Computed values

We ran r2SCAN with a full core hole on an O atom (neighbours Zn at 1.89 Å (which has 4 O), Zn at 2.02 Å (4 O), Zn at 2.07 Å (4 O), Zn at 2.16 Å (4 O)) in amorphous ternary oxide containing gallium and zinc in a mole ratio of 1 to 2 (defect-free, quenched sample 7, rearranged to a lower form, 1 eV broadening, energy scale calibrated to ZnO's measured peak) (remark: not checked against measurements; a learned potential made the glass) and found that its peak absorption cross section at the oxygen K edge (1st peak out of 4) is 1.03 Mb, its absolute height of the 2nd of 4 peaks in the oxygen K-edge absorption spectrum is 0.92 Mb, its oxygen K-edge X-ray absorption cross section at peak 3 of 4 is 0.52 Mb and its O K-edge XAS intensity at the top of peak 4 of 4 (as a cross section) is 0.45 Mb.